| formula | space group | method | result |
|---|---|---|---|
| Y6Bi5Te | C2/m | r2SCAN+rVV10 | resistivity–mean free path product along the worst axis 42.5 ×10⁻¹⁶ Ω m² |
| Ru2Ca | Cmcm | r²SCAN | resistivity–mean free path product along the worst axis 16.1 ×10⁻¹⁶ Ω m² |
| RuLa4Se3 | P2/c | r2SCAN+rVV10 | resistivity–mean free path product along the worst axis 69.4 ×10⁻¹⁶ Ω m² |
| CuTiZr | P4/mmm | r²SCAN | resistivity–mean free path product along the worst axis 38.9 ×10⁻¹⁶ Ω m² |
| Ca2MgNi2 | C2/c | r²SCAN | resistivity–mean free path product along the worst axis 27.3 ×10⁻¹⁶ Ω m² |
| Y2CoIrGa | Imm2 | r²SCAN | resistivity–mean free path product along the worst axis 32.7 ×10⁻¹⁶ Ω m²; degree of transport spin polarisation 48 % |
| Zr6BAs2 | P-62m | r²SCAN | resistivity–mean free path product along the worst axis 113 ×10⁻¹⁶ Ω m² |
| Sn7Mn4Tm4 | I4/mmm | r²SCAN | resistivity–mean free path product along the worst axis 73.1 ×10⁻¹⁶ Ω m² |
| Sr3Mg4Ga4 | Immm | r²SCAN | resistivity–mean free path product along the worst axis 23.5 ×10⁻¹⁶ Ω m² |
| Rh2PtZnO6 | Cmmm | r²SCAN | resistivity–mean free path product along the worst axis 47.9 ×10⁻¹⁶ Ω m²; degree of transport spin polarisation -9 % |
| Cu5Sc6Ge | Immm | r²SCAN | resistivity–mean free path product along the worst axis 20.4 ×10⁻¹⁶ Ω m² |
| Rh3Zr2Sc2 | R-3m | r²SCAN | resistivity–mean free path product along the worst axis 26.1 ×10⁻¹⁶ Ω m² |
| TaNi12In3 | P4/mmm | r²SCAN | resistivity–mean free path product along the worst axis 46.9 ×10⁻¹⁶ Ω m²; degree of transport spin polarisation 20 % |
| Ga2Pt2Y | I4/mmm | r²SCAN | resistivity–mean free path product along the worst axis 15.7 ×10⁻¹⁶ Ω m² |
| Pd3MgCa2 | R-3m | r²SCAN | resistivity–mean free path product along the worst axis 19.2 ×10⁻¹⁶ Ω m² |
| Al3Pt2Y3 | Pnma | r²SCAN | resistivity–mean free path product along the worst axis 49.2 ×10⁻¹⁶ Ω m² |